First-principles data

Q: What does r2SCAN on r2SCAN+rVV10 geometries give for a surface Ge atom (bonded to 3 Ge, and to Pt of the adsorbate; 0.4 Å below the adsorbate-free surface's top heavy atom) beside reacted Pt(MeCp)Me3 (split into C8H13Pt (on Ge) and CH3 (on Ge)) on bare Ge(100), with buckled dimers (p(2×2)) (coverage 0.78 per nm²) (remark: other products may be lower)?
A: The Bader charge on Ge in the ground state is 0.29 e and the Bader charge on Ge in the core-hole state, including the charge of the hole is -0.07 e.